Computed values

ordered Zr$_{0.5}$Ti$_{0.5}$AsSe in No. 12; LDA; theoretical VBM–CBM gap: 0.00 eV
YLaLi$_2$S$_4$ in No. 119; GGA-PBEsol; mean atomic volume: 21.6 Å³/atom
PdBaBN in No. 129, in the unit cell of CaPdBN; HSE; theoretical VBM–CBM gap: 0.00 eV
Al$_4$CoIr$_5$ in No. 123; LDA; density of electronic states g(E) within roughly 0.2 eV on either side of the Fermi level: 0.538 states/eV per atom; spin polarization near E$_F$: -59.32 %; highest spin magnetic moment among all atomic sites: 1.856 μB
Co$_6$FeMn in No. 47; HSE (remark: doubtful: it includes the strain energy of another functional's geometry); relative energy vs. Cmmm ordering: -10.34 meV per atom
C26H17I2NO4 in P-1; r²SCAN+D3(BJ) (remark: doubtful: the cell isn't fully relaxed); theoretical E$_g$^dir: 3.278 eV
Ga$_8$YSr in No. 12; GGA-PBEsol; mean atomic volume: 19.8 Å³/atom
Zn$_3$Cu$_4$ in No. 71, pressure: 2.5 GPa; HSE; mean atomic volume: 12.6 Å³/atom
AlGa$_4$PN$_6$ in No. 146, in the unit cell of Ga$_4$AlBN$_6$; DD-RSH-CAM; theoretical VBM–CBM gap: 2.77 eV
ordered Cd$_{0.5}$Zn$_{0.5}$Se$_{0.875}$Te$_{0.125}$ in No. 25; r²SCAN; theoretical VBM–CBM gap: 1.11 eV
HfTa2VO8 in C222, at 12 GPa; r²SCAN; unit cell dimension a: 5.558 angstrom; unit-cell edge length b: 9.420 angstrom; c lattice constant: 5.564 angstrom; density: 8.201 g/cm³; mean nearest-neighbour (NN) spacing: 1.975 angstrom; shortest center-to-vertex distance in the O coordination polyhedron: 1.943 angstrom
TaNb4N5 in R-3m, at 1.5 GPa; GGA-PBEsol; mean atomic volume: 10.5 Å³/atom
ordered HgS$_{0.2}$Se$_{0.2}$Te$_{0.6}$ in No. 160, ε$_{biax}$ = -0.8% in the (0001) plane; Stillinger-Weber (force field); mean atomic volume: 30.4 Å³/atom
36H-SiC; HSE; theoretical E$_g$^dir: 3.941 eV; vs observed: SiC (cubic, F-43m): smallest direct gap 6.0 eV (300 K)
ThCr2Si2-type Co2P2Sm, +0.8% [001] uniaxial strain; GGA-PBEsol; mean atomic volume: 14.0 Å³/atom
PdSr$_3$Ca in No. 107, in the unit cell of BaSr$_3$Pd; r²SCAN+SOC; density of electronic states g(E) within roughly 0.2 eV on either side of the Fermi level: 0.736 states/eV per atom